Simulation summary

Y4Pt2O (space group P21/m) was studied in DFT (r2SCAN), where its reflectance dip wavelength equals 410 nm and its R at the reflectance dip equals 29 %.
Within r2SCAN+rVV10, NbS2 (space group #166) is found to have a reflectance dip wavelength of 420 nm and a R at the reflectance dip of 18 %.